Compound & Space group & Case & Method & Result \\
\hline
Sc$_{4}$AsSe$_{4}$ & I4/m & (001)-oriented surface, 10.8 Å film & DFT-r2SCAN & mean distance to the closest neighbouring atom 2.631 Å; extent of the slab's atomic coordinates along the surface normal 8.844 Å; closest atom–atom distance 2.613 Å \\
Zr$_{2}$IrP & P2$_{1}$/m & (001)-oriented surface, 21.2 Å film & DFT-r2SCAN & mean distance to the closest neighbouring atom 2.590 Å; extent of the slab's atomic coordinates along the surface normal 19.91 Å; closest atom–atom distance 2.480 Å \\
Sc$_{4}$RhAu$_{2}$Ag & R$\bar{3}$m & (11$\bar{2}$0)-oriented surface, 9.4 Å film & DFT-r2SCAN & mean distance to the closest neighbouring atom 2.741 Å; extent of the slab's atomic coordinates along the surface normal 7.293 Å; closest atom–atom distance 2.619 Å \\
FeIr$_{2}$Ni$_{8}$ & C2/m & (110)-oriented surface, 10.3 Å film & DFT-PBEsol & mean distance to the closest neighbouring atom 2.430 Å; extent of the slab's atomic coordinates along the surface normal 9.592 Å; closest atom–atom distance 2.365 Å \\
zirconium disulfide & - & slab model of the (001) surface, about 13 Å thick, with Te for the outermost S & DFT-PBEsol & mean distance to the closest neighbouring atom 2.533 Å; thickness t measured between outermost atomic centres 11.99 Å; distance from a substituent to the closest unsubstituted atom of the slab 2.845 Å \\
Cs$_{3}$TaO$_{4}$ & I$\bar{4}$2m & (100)-oriented surface, 12.2 Å film & DFT-HSE06 & mean distance to the closest neighbouring atom 2.266 Å; extent of the slab's atomic coordinates along the surface normal 10.29 Å; closest atom–atom distance 1.849 Å \\
CoCu2Al & R3m & (11-20) surface, 5.2 Å film & DFT-PBEsol & mean distance to the closest neighbouring atom 2.387 Å; extent of the slab's atomic coordinates along the surface normal 4.288 Å; closest atom–atom distance 2.335 Å \\
BaCrS$_{2}$ & P4/nmm & (001)-oriented surface, 9.0 Å film & DFT-r2SCAN & mean distance to the closest neighbouring atom 2.631 Å; extent of the slab's atomic coordinates along the surface normal 6.365 Å; closest atom–atom distance 2.399 Å \\
thulium & Fm$\bar{3}$m & (001)-oriented surface, 7.5 Å film & DFT-PBEsol & mean distance to the closest neighbouring atom 3.545 Å; extent of the slab's atomic coordinates along the surface normal 5.025 Å; closest atom–atom distance 3.545 Å \\
In5N2AsSb2 & Cm & (010) surface, 8.0 Å film & DFT-r2SCAN & mean distance to the closest neighbouring atom 2.313 Å; extent of the slab's atomic coordinates along the surface normal 7.274 Å; closest atom–atom distance 2.077 Å \\
NaAuO2 & Cmcm & (100) surface, 5.4 Å film & DFT-HSE06 & mean distance to the closest neighbouring atom 2.066 Å; extent of the slab's atomic coordinates along the surface normal 3.676 Å; closest atom–atom distance 1.982 Å \\
Zr$_{6}$C$_{3}$O$_{2}$ & C2/m & (110)-oriented surface, 9.4 Å film & DFT-r2SCAN & mean distance to the closest neighbouring atom 2.203 Å; extent of the slab's atomic coordinates along the surface normal 8.358 Å; closest atom–atom distance 2.111 Å \\